Simulation summary

free-standing (100) slab of polar orthorhombic (Pca21) ZrO2 with 6 cation layers, polar axis c, 1×2 cell, bare, doped with 1 Ti for Zr per 51 Å² cell, dopants in the outermost cation layer
functional: one-shot HSE06 on r²SCAN+rVV10 orbitals and geometries
remark: the same calculation in r2SCAN+rVV10 missed its lab check; includes the doped film's leaving its phase with the dopants in the middle
segregation energy, E(Ti at this site) − E(Ti at film center): -0.093 eV per Ti

free-standing (001) slab of polar orthorhombic (Pca21) Hf0.5Zr0.5O2 with 6 cation layers, polar axis c, Hf and Zr in alternate planes, 1×2 cell, with 2 × (OH⁻ added on the positive face and H⁺ added on the negative face), doped with 1 Ti for Hf per 53 Å² cell, dopants in the outermost cation layer at the polarization's negative face
functional: PBEsol on r²SCAN+rVV10 geometries
remark: the same calculation in r2SCAN+rVV10 missed its lab check
segregation energy, E(Ti at this site) − E(Ti at film center): -0.625 eV per Ti

a free-standing (101) film of 6 cation layers cut from tetragonal (P42/nmc) HfO2, indexed on a 3.6 × 3.6 × 5.2 Å cell, bare, doped with 1 Ti for Hf per 45 Å² cell, dopants in the second cation layer
functional: r²SCAN on r²SCAN+rVV10 geometries
remark: the same calculation in r2SCAN+rVV10 missed its lab check; the doped film is only metastable
segregation energy, E(Ti at this site) − E(Ti at film center): -0.085 eV per Ti